DFT results

Within HSE06, monoclinic Cu2STe2Zr [C2/m] is found to have a calculated smallest direct band-gap energy Eg,dir of 1.00 eV, a calculated SOC-corrected band gap of 0.70 eV and a calculated minimum vertical band gap in the presence of SOC of 0.94 eV. monoclinic LiPSe2 [Cc] was studied in r2SCAN, where its effective electron mass in the b direction equals 0.19 m0, its me* along c equals 0.68 m0 and its electron effective mass perpendicular to the bc plane equals 6.0 m0. Sc4CuAu2Zn [R-3m] was studied in r2SCAN, where its ωp equals 4.19 eV, its √⟨v_F²⟩ equals 4.59 ×10⁵ m/s, its ρλ equals 13.5 ×10⁻¹⁶ Ω m², its ħω_p,min equals 4.13 eV, its highest plasma frequency ωp in any direction equals 4.23 eV and its ρλ product along the best axis equals 13.4 ×10⁻¹⁶ Ω m². Within r2SCAN+rVV10 shifted to the HSE06 gap, monoclinic Cs2PuSe4Y [P2/m] is found to have a calculated absorption threshold measured from the band-gap energy of 0.24 eV, a photon energy at which the direct absorption coefficient reaches 10 μm⁻¹ of 3.41 eV, a direct-transition absorption coefficient α(589 nm) of 1.1 per μm and an ideal PCE at 0.5 μm absorber thickness (direct transitions only) of 17.4 %. Within r2SCAN, orthorhombic Bi2InO7Ta [Imma] is found to have a Pugh's ductility index (B/G) of 2.21, a longitudinal speed of sound of 5.38 km/s, a transverse elastic wave velocity vt of 2.86 km/s, an average sound velocity of 3.19 km/s, a Debye temperature of 396 K and a minimum lattice thermal conductivity of 1.1 W/(m·K). Within r2SCAN+U, cubic NbO12Rb4U3 [Im-3m] is found to have a distance between the nearest niobium and oxygen atoms of 2.04 Å, a distance between the nearest uranium and oxygen atoms of 2.13 Å and a distance between the nearest rubidium and oxygen atoms of 3.01 Å. Within r2SCAN, triclinic As4Cs6O28U5 [P-1] is found to have a 11 component of the elastic stiffness tensor in Voigt notation of 39.6 GPa, a 12 component of the elastic stiffness tensor in Voigt notation of 11.1 GPa, a 13 component of the elastic stiffness tensor in Voigt notation of 18.8 GPa, a 22 component of the elastic stiffness tensor in Voigt notation of 90.8 GPa, a 23 component of the elastic stiffness tensor in Voigt notation of 46.3 GPa and a 33 component of the elastic stiffness tensor in Voigt notation of 90.7 GPa. Within r2SCAN, orthorhombic Cu6LaNi6 [Immm] is found to have a smallest nickel–nickel separation d_min of 2.36 Å, a smallest copper–copper separation d_min of 2.38 Å, a distance between the nearest nickel and copper atoms of 2.40 Å and a distance between the nearest lanthanum and copper atoms of 2.95 Å.